Calculated properties

Au₂In₂SnBi [No. 8] / PET-MAD-S 1.6 (machine-learned potential) / K_0: 63 GPa
Rb₄STe [No. 166] / MACE-MPA-0+D3(BJ) (machine-learned potential) / K_0: 15 GPa
CaNi2In2 [I4/mmm] / SevenNet-l3i5 (machine-learned potential) / K_0: 78 GPa
CaPdP [No. 26] / PBEsol / K_0: 91 GPa
Ti₁₂Al₂SnPb [No. 156] / PBEsol / K_0: 123 GPa
V₆CrOsRu₄ [No. 71] / PET-OMat-S (machine-learned potential) / K_0: 242 GPa
Ni₆Ga₂N [No. 225] / MACE-MPA-0 (machine-learned potential) / K_0: 166 GPa
BaLa₃Sr₄Zn₂ [No. 38] / SevenNet-l3i5 (machine-learned potential) / K_0: 19 GPa
Ir₃Zn [No. 187] / MACE-MPA-0 (machine-learned potential) / K_0: 293 GPa
Fe₆NiPtB₈ [No. 5] / PET-OMat-S (machine-learned potential) / K_0: 247 GPa
Na₄Ag₂I₅Cl [No. 12] / MACE-MPA-0 (machine-learned potential) / K_0: 18 GPa
At₂BrCl₅ [No. 8] / r²SCAN+D3(BJ) (remark: doubtful: it relaxed to a cell whose proportions differ from the given one's by over 8%) / K_0: 12 GPa